Computed values

a single Bi adatom on Ni(100) by RPBE => distance to the nearest Ni atom (at the easiest hop's saddle) 2.50 Å, height above the clean surface's outermost atom (at the easiest hop's saddle) 2.09 Å, Bader charge (at the easiest hop's saddle) 0.25 e, magnitude of its Hirshfeld spin moment (at the easiest hop's saddle) 0.02 μB